Computed values

Crystal & Symmetry & System & Method & Remark & Formation energy [eV] \\
\hline
Pd$_3$Cu & I4/mmm & neutral copper vacancy (VCu), 32-atom cell, Cu-rich & PBEsol & - & 1.6 \\
Zr$_3$Te$_2$S & R32 & neutral tellurium vacancy (VTe), 24-atom cell, from the pure elements & PBE & doubtful: the reference from which the result counts may be unsound & 3.6 \\
VGe$_3$ & Pm-3n & neutral vanadium vacancy (Vac$_\text{V}$), 32-atom cell, Ge-rich & r²SCAN & doubtful: it includes the strain energy of another functional's geometry & 2.3 \\
Ti$_4$GaC$_2$Bi & P-6m2 & neutral bismuth vacancy (VBi), 32-atom cell, from the pure elements & PBE & doubtful & -0.7 \\
SnSi7Ge8 & P1 & neutral Si vacancy (site 1 of 7), 32-atom cell, from the pure elements & PBEsol & doubtful: it includes the strain energy of another functional's geometry & 2.0 \\
GaAl$_5$As$_6$ & Cm & neutral hydrogen interstitial defect (H$_\text{i}$), 36-atom cell, from the pure elements & PBE & - & 1.7 \\
gamma-GaSe & R3m & neutral Se-on-Ga antisite (site 2 of 2), 28-atom cell, Se-rich & SevenNet-0+D3(BJ) (machine-learned potential) & - & 0.6 \\
Sc3AlN4 & Pmmm & neutral Al-on-Sc antisite (site 2 of 2), under +0.75% of biaxial strain in the (100) plane ({110} on the underlying cubic axes), 32-atom cell, from the pure elements & PET-OMAD-S (machine-learned potential) & - & 2.3 \\
Cd5ZnSSe5 & Pm & neutral Zn-on-Cd antisite (site 5 of 5), 24-atom cell, from the pure elements & PBE+D3(BJ) & doubtful: it includes the strain energy of another functional's geometry & -0.1 \\
LiAsSe2 & C2/m & neutral Se vacancy (6-fold site), 32-atom cell, from the pure elements & PET-OMAD-S (machine-learned potential) & - & 1.2 \\
NbMo$_3$S$_8$ & Pmm2 & neutral niobium antisite on the molybdenum site (NbMo) (site 3 of 3), 24-atom cell, from the pure elements & PET-OMat-S (machine-learned potential) & doubtful: it includes the strain energy of another functional's geometry & -0.4 \\
CdPtF$_6$ & R-3 & neutral cadmium antisite on the platinum site (CdPt), 32-atom cell, from the pure elements & LDA & doubtful: it includes the strain energy of another functional's geometry & 0.7 \\
ordered GaP$_{0.5}$As$_{0.5}$ & P-4m2 & neutral phosphorus vacancy (VP), 32-atom cell, from the pure elements & PBE & - & 3.1 \\
Ag$_{10}$Cu$_2$Sn$_3$Sb & Pm & neutral antimony antisite on the tin site (SbSn) (site 3 of 3), 32-atom cell, from the pure elements & r²SCAN & - & 0.1 \\
Ge$_6$S$_3$Se$_2$Te & P3m1 & neutral tellurium antisite on the selenium site (TeSe) (site 1 of 2), 36-atom cell, from the pure elements & PBE & doubtful: it includes the strain energy of another functional's geometry & 0.7 \\
YPtBi & F-43m & neutral Pt vacancy, 24-atom cell, from the pure elements & PBE & - & 1.8 \\
Zn$_3$SiGe$_2$N$_6$ & C2/m & neutral zinc vacancy (VZn) (site 2 of 2), 36-atom cell, from the pure elements & r²SCAN & - & 2.4 \\
Ti$_3$Al$_5$ & Pmmm & neutral titanium vacancy (VTi) (next to 10 Al and 2 Ti), 32-atom cell, Al-rich & PBE & doubtful: it includes the strain energy of another functional's geometry & 0.8 \\
TaTi$_3$Si$_4$ & Pmmm & neutral oxygen interstitial defect (O$_\text{i}$), 32-atom cell, from the pure elements & PBEsol & doubtful: it includes the strain energy of another functional's geometry & -1.5 \\
ordered Hf$_{0.75}$Zr$_{0.25}$O$_2$ & Amm2 & neutral oxygen vacancy (VO) (site 5 of 6), 24-atom cell, from the pure elements & r²SCAN & doubtful: it includes the strain energy of another functional's geometry & 6.8 \\
ordered W$_{0.75}$Mo$_{0.25}$Si$_2$ & P2/m & neutral tungsten vacancy (VW) (site 1 of 2), 24-atom cell, from the pure elements & PET-OMat-S (machine-learned potential) & - & 3.6 \\
ordered MgS$_{0.5}$Se$_{0.5}$ & R3m & neutral sulfur vacancy (VS) (site 2 of 2), 32-atom cell, from the pure elements & MACE-MPA-0 (machine-learned potential) & - & 4.8 \\
ordered Hf$_{0.5}$Zr$_{0.5}$SeTe & P-3m1 & neutral selenium vacancy (VSe), 24-atom cell, from the pure elements & rev-vdW-DF2 & - & 3.7 \\
Ge$_3$Si$_4$ & P1 & neutral silicon vacancy (VSi) (site 2 of 8), 28-atom cell, Si-rich & r²SCAN & - & 3.1 \\
Ti$_3$Ta$_3$Al$_2$C$_4$ & P-3m1 & neutral titanium vacancy (VTi) (3-fold site), 48-atom cell, from the pure elements & PBEsol & doubtful & 5.4 \\
ordered Sn$_{0.25}$Ge$_{0.75}$Se & Pm & neutral germanium vacancy (VGe) (site 1 of 3), 32-atom cell, from the pure elements & rev-vdW-DF2 & - & 1.5 \\
ordered Cd$_{0.75}$Zn$_{0.25}$Te & P-43m & neutral cadmium antisite on the zinc site (CdZn), 32-atom cell, from the pure elements & PET-OMAD-S (machine-learned potential) & - & 0.0 \\
marcasite-type RuAs$_2$ & Pnnm & neutral arsenic vacancy (VAs), 24-atom cell, Ru-rich & SevenNet-0 (machine-learned potential) & - & 1.3 \\
Bi4S3Te3 & P-1 & neutral Bi interstitial, 30-atom cell, from the pure elements & PBEsol+D3 & doubtful: it includes the strain energy of another functional's geometry & 1.0 \\
antiperovskite Sc$_3$AlC & - & neutral carbon vacancy (VC), 40-atom cell, from the pure elements & vdW-DF-C09 & doubtful: it includes the strain energy of another functional's geometry & 2.0 \\
ZrC & R3m & neutral zirconium vacancy (VZr) (site 2 of 2), 28-atom cell, C-rich & PET-OMat-S (machine-learned potential) & doubtful: it includes the strain energy of another functional's geometry & 4.8 \\
ordered Si$_{0.5}$Ge$_{0.5}$ & P1 & neutral germanium vacancy (VGe) (site 6 of 6), 36-atom cell, Si-rich & PET-MAD-S 1.6 (machine-learned potential) & - & 3.3 \\